First-principles data

Calculations on electrons in Al4As2O9 (Pbam) with HSE06 + SOC yield a thermopower at 600 K for a doping level of 1e+18 cm⁻³ of -560 μV K⁻¹, a thermopower at 600 K for a doping level of 1e+19 cm⁻³ of -363 μV K⁻¹, a thermopower at 600 K for a doping level of 1e+20 cm⁻³ of -178 μV K⁻¹ and a thermopower at 600 K for a doping level of 1e+21 cm⁻³ of -54 μV K⁻¹.

With r2SCAN, we obtain for Be2 H2 P1 Rb1 (Cmcm, orthorhombic) (at a temperature of 300 K) a phonon frequency at 50% of cumulative κ_lat (grain size 100 nm) of 158 cm⁻¹ and a phonon frequency at 90% of cumulative κ_lat (grain size 100 nm) of 556 cm⁻¹.

Calculations on Cs2 Cu3 F12 Zr1 (R-3m, rhombohedral) with r2SCAN yield a relative change in cell parameter a (%) for a relative volume change of 1% of 0.24 and a percent change in lattice parameter c per 1% change in volume of 0.51.

Calculations on In1 S1 Se1 (P2_1/c, monoclinic) (at a temperature of 300 K) with r2SCAN+rVV10 yield a phononic part of the thermal conductivity for heat flow along the crystallographic a axis of 2.6 W/m-K, a lattice thermal conductivity κ_l in the b direction of 1.4 W/m-K and a c-axis lattice thermal conductivity of 2.4 W/m-K.

With r2SCAN, we obtain for Nd2 O6 W1 (P2_12_12_1, orthorhombic) a maximum phonon frequency of 834 cm⁻¹, a highest LO phonon frequency at Γ of 834 cm⁻¹, an average phonon wavenumber of 341 cm⁻¹, a Debye temperature Θ_D based on the mean phonon frequency ⟨ω⟩ of 653 K, a widest gap in the phonon density of states of 66 cm⁻¹ and a zero-point vibrational energy (ZPVE) of 63.3 meV atom⁻¹.

Calculations on MgZnSnSe4 (I-4) with r2SCAN+rVV10 and r2SCAN yield a piezoelectric stress coefficient e_33 maximized over crystal orientation of 0.22 C/m2, an effective d_33 along the optimum direction of 3.9 pC/N, a largest shear piezoelectric strain coefficient of 7.1 pC/N, an absolute value of the hydrostatic piezoelectric charge coefficient of 0.0 pC/N, a largest longitudinal open-circuit electric field per unit uniaxial stress of 47.7 mV m/N and a max. thickness-mode k² of 0.8 %.

With r2SCAN + SOC, we obtain for mobile electrons in H6 O6 Sr2 Zn1 (P2_1/c, monoclinic) a highest power factor normalised by the relaxation time at 300 K of 2.7 ×10¹⁰ W/(m K² s), a highest power factor normalised by the relaxation time at 600 K of 7.4 ×10¹⁰ W/(m K² s) and a highest power factor normalised by the relaxation time at 900 K of 13 ×10¹⁰ W/(m K² s).

With r2SCAN, we obtain for Cu1 P2 (P2_1/c, monoclinic) (at a temperature of 600 K) a single-grain lattice thermal conductivity κ_l (a axis, 100 nm grain) of 1.2 W/m-K, a b-axis κ_ph within one 100 nm crystallite of 1.0 W/m-K and a c-axis κ_ph within one 100 nm crystallite of 1.2 W/m-K.

With r2SCAN+rVV10 and r2SCAN, we obtain for As1 Ca1 La1 Te1 (R3m, rhombohedral) a frequency of the strongest IR mode of 165 cm⁻¹, an intensity of the strongest IR band of 812 km/mol, a combined IR intensity of all vibrational modes of 1422 km/mol and a wavenumber of the highest-lying longitudinal polar phonon of 234 cm⁻¹.

With r2SCAN+U and HSE06, we obtain for α-NaMnO2 (C2/m, monoclinic) a wavenumber of the highest-lying longitudinal polar phonon of 729 cm⁻¹.

Calculations on B1 Ca2 Cl1 N2 (Pnma, orthorhombic) with r2SCAN yield a maximum phonon frequency of 1794 cm⁻¹, an average phonon wavenumber of 399 cm⁻¹, a Debye temperature Θ_D based on the mean phonon frequency ⟨ω⟩ of 765 K, a widest gap in the phonon density of states of 631 cm⁻¹, a zero-point vibrational energy (ZPVE) of 74.1 meV atom⁻¹ and a specific heat c_v at 298 K of 0.740 J g⁻¹ K⁻¹.

Calculations on Mg1 S3 Zn2 (Imm2, orthorhombic) with r2SCAN yield a high-frequency dielectric constant ε_∞ of 4.80, an ε_ionic of 2.95, an index of refraction of 2.19, a Δn of 0.019, an optical reflectivity at photon energies below E_g of 0.139 and an electronic polarizability α_e of 16.5 Å³ per formula unit.

With HSE06 + SOC, we obtain for free holes in Ca2 La1 N4 Ta1 (Pmn2_1, orthorhombic) a thermopower at 900 K for a doping level of 1e+18 cm⁻³ of 779 μV K⁻¹, a thermopower at 900 K for a doping level of 1e+19 cm⁻³ of 580 μV K⁻¹, a thermopower at 900 K for a doping level of 1e+20 cm⁻³ of 383 μV K⁻¹ and a thermopower at 900 K for a doping level of 1e+21 cm⁻³ of 194 μV K⁻¹.

With r2SCAN + SOC, we obtain for holes in C5H8LiNO4 (P1) (remark: The holes are so heavy that they may hop rather than move in bands, which the calculation assumes) a thermopower at 300 K for a doping level of 1e+18 cm⁻³ of 706 μV K⁻¹, a thermopower at 300 K for a doping level of 1e+19 cm⁻³ of 508 μV K⁻¹, a thermopower at 300 K for a doping level of 1e+20 cm⁻³ of 310 μV K⁻¹ and a thermopower at 300 K for a doping level of 1e+21 cm⁻³ of 121 μV K⁻¹.

With HSE06 + SOC, we obtain for free holes in B2 O5 Sn2 (P1, triclinic) a thermopower at 900 K for a doping level of 1e+18 cm⁻³ of 758 μV K⁻¹, a thermopower at 900 K for a doping level of 1e+19 cm⁻³ of 560 μV K⁻¹, a thermopower at 900 K for a doping level of 1e+20 cm⁻³ of 361 μV K⁻¹ and a thermopower at 900 K for a doping level of 1e+21 cm⁻³ of 154 μV K⁻¹.

With r2SCAN+rVV10, we obtain for In2 Se3 (P-3m1, trigonal) (remark: has imaginary modes; may be too low, without LO-TO splitting) a maximum phonon frequency of 211 cm⁻¹.

Calculations on Sb1 Se3 Si1 (R-3, rhombohedral) with HSE06 + SOC yield an undoped Seebeck coefficient at 600 K in the density-of-states scattering model of -704 μV K⁻¹ and an undoped Seebeck coefficient at 900 K in the density-of-states scattering model of -447 μV K⁻¹.

Calculations on MgMn5Se6 (C2/m) with r2SCAN yield a maximum phonon frequency of 259 cm⁻¹, a highest LO phonon frequency at Γ of 257 cm⁻¹, an average phonon wavenumber of 133 cm⁻¹, a Debye temperature Θ_D based on the mean phonon frequency ⟨ω⟩ of 255 K, a widest gap in the phonon density of states of 0 cm⁻¹ and a zero-point vibrational energy (ZPVE) of 24.7 meV atom⁻¹.

Calculations on free holes in rock-salt ScN (Fm-3m, cubic) with r2SCAN + SOC (remark: The undoped crystal's own electrons and holes change the coefficient by 10 μV/K or more up to 10¹⁹ per cm³ at 600 K and up to 10²⁰ at 900 K, and the second set's often at heavier doping and lower temperature too. Those values, of which some even have their sign reversed, hang on the gap, and on giving electrons and holes the same relaxation time. r2SCAN usually makes a gap too narrow. HSE06 gives these bands a gap of 0.91 eV) yield a thermopower at 900 K for a doping level of 1e+18 cm⁻³ of -73 μV K⁻¹, a thermopower at 900 K for a doping level of 1e+19 cm⁻³ of 31 μV K⁻¹, a thermopower at 900 K for a doping level of 1e+20 cm⁻³ of 230 μV K⁻¹ and a thermopower at 900 K for a doping level of 1e+21 cm⁻³ of 96 μV K⁻¹.

With r2SCAN, we obtain for Cd1 Mg1 O2 (Cm, monoclinic) a powder SHG coefficient of 8.46 pm/V, a maximum second-order NLO coefficient d for co-polarized fundamental and SH waves of 14.1 pm/V and a nonlinear optical Miller delta δ_M of 0.339 pm/V.

With r2SCAN, we obtain for BaB2S6 (Cmce) a NN B–S separation of 1.92 Å and a NN Ba–S separation of 3.28 Å.

With r2SCAN, we obtain for Ba3 O4 Zn1 (R-3c, rhombohedral) an average vibrational frequency of the barium atoms of 99 cm⁻¹, an average vibrational frequency of the zinc atoms of 186 cm⁻¹ and an average vibrational frequency of the oxygen atoms of 298 cm⁻¹.

With HSE06 + SOC, we obtain for free holes in Hg1 S2 Zn1 (Cm, monoclinic) a thermopower at 600 K for a doping level of 1e+18 cm⁻³ of 608 μV K⁻¹, a thermopower at 600 K for a doping level of 1e+19 cm⁻³ of 412 μV K⁻¹, a thermopower at 600 K for a doping level of 1e+20 cm⁻³ of 232 μV K⁻¹ and a thermopower at 600 K for a doping level of 1e+21 cm⁻³ of 105 μV K⁻¹.

With r2SCAN+rVV10 and r2SCAN, we obtain for AgMg2InTe4 (I-42m) an average LO phonon energy of 26 meV.

Calculations on O4 Sn3 (P2_1/c, monoclinic) with r2SCAN+rVV10 yield an rms displacement of Sn along the a axis at 298 K of 0.087 Å, a u_rms(Sn) along b at 298 K of 0.080 Å, a 298 K rms displacement ⟨u_c²⟩^(1/2) of tin atoms of 0.083 Å, an rms displacement of O along the a axis at 298 K of 0.100 Å, a u_rms(O) along b at 298 K of 0.097 Å and a 298 K rms displacement ⟨u_c²⟩^(1/2) of oxygen atoms of 0.090 Å.

Calculations on Ba1 Zn5 (Cmcm, orthorhombic) with r2SCAN yield a temperature coefficient of resistivity at 300 K of 0.35 % per K, a specific electrical resistance at 77 K of 6.4 μΩ-cm, a resistivity of a 8 nm nanowire along the most favorable of the three axes at 300 K of 40 μΩ-cm, a current-weighted MFP at 300 K of 6.7 nm, a τ_Drude (300 K) of 9.6 fs and a κ_el at 300 K from the Wiedemann–Franz relation of 22 W/m-K.

Calculations on Cu2Te2O5Br2 (P-4) with r2SCAN yield an average vibrational frequency of the copper atoms of 193 cm⁻¹, an average vibrational frequency of the tellurium atoms of 173 cm⁻¹, an average vibrational frequency of the bromine atoms of 95 cm⁻¹ and an average vibrational frequency of the oxygen atoms of 425 cm⁻¹.

With r2SCAN+U, we obtain for BaMn(CO3)F2 (P63/m) (at 300 K) a lattice contribution to the thermal conductivity of 1.4 W/m-K, a κ_lat without phonon-isotope scattering of 1.4 W/m-K, a phonon thermal conductivity κ_ph in grains of size 100 nm of 1.3 W/m-K, a lattice thermal diffusivity of 0.59 mm²/s, a C_V per unit volume of 2.39 MJ/(m³ K) and a heat-capacity-weighted mean anharmonic linewidth relative to frequency (%) of 6.7.

With r2SCAN+rVV10, we obtain for Ba1 Cu1 Er1 Se3 (Cmcm, orthorhombic) (at a temperature of 300 K) a median group speed of heat-carrying modes in the direction of best heat conduction of 1.6 km/s and a κ-weighted median phonon lifetime for transport along the most conductive direction of 13 ps.

With r2SCAN, we obtain for Cu1 Hf1 S5 Sr2 (Cmc2_1, orthorhombic) a cell volume per atom of 22.2 Å^3/atom.

Calculations on Cr2 Mn1 Se6 (C2/m, monoclinic) (at a temperature of 600 K) with r2SCAN+rVV10 yield a third- to second-order force ratio F_3/F_2 in percent at classical thermal displacements of 28, a percent 4-phonon contribution to τ⁻¹ of heat-carrying phonons of 12 and a percentage contribution of tunneling to thermal conductivity of 5.

Calculations on N2 Sr1 (I4/mmm, tetragonal) with r2SCAN yield an average phonon wavenumber of 349 cm⁻¹, a Debye temperature Θ_D based on the mean phonon frequency ⟨ω⟩ of 670 K, a widest gap in the phonon density of states of 1008 cm⁻¹, a zero-point vibrational energy (ZPVE) of 65.0 meV atom⁻¹ and a specific heat c_v at 298 K of 0.524 J g⁻¹ K⁻¹.